{"compound": "Y2C3N6", "space_group": "C2/m", "system": "-1% uniaxial strain along [010]", "method": "SevenNet-l3i5 (machine-learned potential)", "ΔE vs. the undeformed cell [meV atom⁻¹]": 0.371, "longitudinal stress in uniaxial tension (+) or compression (−) [GPa]": -0.914}
{"compound": "MgPbSn2Se4", "space_group": "P2/m, No. 10", "system": "under +5.4% shear between [100] and [010]", "method": "DFT-PBEsol", "ΔE vs. the undeformed cell [meV atom⁻¹]": 6.576, "shear component of the stress tensor [GPa]": 1.536}
{"compound": "PoSe2", "space_group": "R-3m", "system": "+3% uniaxial strain along [1-100], other dimensions held", "method": "DFT (LDA)", "ΔE vs. the undeformed cell [meV atom⁻¹]": 5.718, "longitudinal stress in uniaxial tension (+) or compression (−) [GPa]": 2.205}
{"compound": "silver bifluoride", "space_group": "P63/mmc, No. 194", "system": "+1.6% biaxial strain parallel to (0001)", "method": "DFT-PBEsol", "ΔE vs. the undeformed cell [meV atom⁻¹]": 0.183, "average in-plane normal stress (+ tensile, − compressive) [GPa]": 0.362}